We ran r2SCAN+rVV10 on CsLi₃Sr₄Cl₁₂ in Im3̄, no. 204 and found that its V/N is 28.3 A^3/atom.
We ran r2SCAN+rVV10 on Ag₂SnSe₃ in Cmc2₁, no. 36 and found that its V/N is 27.4 A^3/atom.